DFT-LDA predicts that 1T-NbS2 in P-3m1 has an average DOS within approximately ±0.2 eV of the Fermi level of 0.546 states/eV per atom, a mean Fermi speed of 4.828 10⁵ m/s, a Hill shear modulus of 48.84 GPa, a VRH-averaged elastic modulus E of 116.3 GPa, an elastic stiffness coefficient c11 of 186.0 GPa and an elastic stiffness coefficient c12 of 36.74 GPa.